Calculations on Sn$_{3}$S$_{2}$Se$_{4}$ [P3m1] (+1.5% axial strain along [1$\bar{1}$00] at fixed cross-section) with PBE+D3(BJ) yield an electron effective mass of 0.30 m_e.
With PBEsol, we obtain for Mo3O [P-31c] (at 1.5 GPa) a change in volume of -0.548 %.
Calculations on NbTiAlC [P63mc] with PBEsol yield a volume of 13.9 Å³/atom.
With r2SCAN, we obtain for TmN [Fm-3m] a magnetic moment of 1.00 μB/atom.
With PBEsol, we obtain for LiLaAg$_{2}$ [P4/mmm] (uniaxial strain ∥ [110]: -0.8%) a lattice constant a of 5.186 Å, a lattice constant c of 3.317 Å, a density of 6.730 g/cm³, a mean distance to the nearest neighbour of 3.078 Å, a shortest distance from La to its first shell of neighbours of 3.078 Å and a longest distance from La to its first shell of neighbours of 3.691 Å.
With PBEsol, we obtain for Sr$_{2}$SnTiO$_{6}$ [Pmm2] a volume of 12.6 Å³/atom.
Calculations on half-Heusler LuNiSb [F-43m] with PBE yield a calculated band gap of 0.22 eV.
Calculations on Rb$_{2}$SiBrI$_{5}$ [I4mm] with r2SCAN (remark: without LO-TO splitting) yield a highest zone-center phonon of 309 cm-1.
With PBE, we obtain for V$_{6}$Mn$_{2}$Co$_{4}$C [Fd$\bar{3}$m] a calculated gap between filled and empty bands at the mesh's k-points, which can be wider than the band gap (0 if under 0.1 eV) of 0.00 eV.
Calculations on Hg$_{5}$STe$_{4}$ [R3m] with PBE yield a volume of 35.1 Å³/atom.
With rev-vdW-DF2, we obtain for NiP$_{2}$SnSe$_{6}$ [C2] a magnetic moment of 0.17 μB/atom.
With WC, we obtain for HfMn6Sn6 [P6/mmm] (+1.5% biaxial strain in the (0001) plane, other dimensions held) a magnetic moment of 1.05 μB/atom.
Calculations on Fe3O4 [I41md] with PBEsol yield a formation energy of -1.24 eV/atom. Experimentally, Fe3O4 (Fd-3m) has a formation enthalpy of -1118.4 kJ/mol.
With r2SCAN, we obtain for In$_{3}$AlP$_{4}$ [Cm] (using the Ga$_{3}$AlP$_{4}$ cell parameters) a mean distance to the nearest neighbour of 2.318 Å and a mean distance from the In site to its 4 nearest neighbours of 2.403 Å.
With PBEsol, we obtain for rhombohedral potassium niobate [R3m] a mean electronic relative permittivity of 5.179, a long-wavelength refractive index (mean over directions) of 2.276 and a birefringence (extraordinary less ordinary index) of -0.124. Measurements on KNbO3 (Amm2) find an electronic permittivity of 4.69 and a refractive index of 2.2 (single crystal, at 633 nm). Measurements on KNbO3 (orthorhombic, Amm2) find a size of the birefringence of 0.1323 (single crystal, at 1064 nm).
Calculations on Ti2ReMoS8 [P3m1] (+6.75% shear strain between [11-20] and [1-100]) with PBE+D3(BJ) yield an energy relative to the unstrained cell of 11.33 meV/atom and a shear stress of 3.096 GPa.
Calculations on Ag$_{2}$Ni$_{3}$Sn$_{2}$ [Cm] with MACE-MPA-0 (machine-learned potential) yield a shear modulus (Hill average) of 24.91 GPa, a Young's modulus (Hill average) of 67.93 GPa, a Poisson's ratio (Hill average) of 0.363, a longitudinal speed of sound in a polycrystal of 3.658 km/s, a transverse speed of sound in a polycrystal of 1.694 km/s and an elastic Debye temperature of 220.1 K.
With LDA, we obtain for SnSSe [P$\bar{3}$m1] a volume of 23.0 Å³/atom.
Calculations on a 2D sheet of PtPdSe$_{2}$S$_{2}$ with AM05 yield an electron effective mass of 0.56 m_e.
With LDA, we obtain for Nb$_{4}$AsP$_{3}$ [C2] a density of states within about 0.2 eV of the Fermi level of 0.134 states/eV per atom.
With MACE-MPA-0+D3(BJ) (machine-learned potential), we obtain for Zn3HgSe4 [Pm] (-1% biaxial strain in the (010) plane) a volume of 24.2 Å³/atom.
With MACE-MPA-0 (machine-learned potential), we obtain for Ru$_{4}$GeSi$_{3}$ [R3] (uniaxial strain ∥ [0001]: -1.5%) a volume of 13.4 Å³/atom.
Calculations on Zn7S4Se3 [R3m] (+0.8% biaxial strain in the (0001) plane) with Stillinger-Weber (force field) yield an energy relative to the unstrained cell of 1.128 meV/atom and a mean in-plane stress, positive in tension of 1.058 GPa.
With r2SCAN, we obtain for NbTa$_{3}$Si$_{4}$ [Pmmm] a density of 9.896 g/cm³, a mean distance to the nearest neighbour of 2.586 Å, a lattice constant a of 3.556 Å, a lattice constant b of 3.724 Å, a lattice constant c of 9.479 Å and a mean distance from the Ta site to its 12 nearest neighbours of 2.870 Å.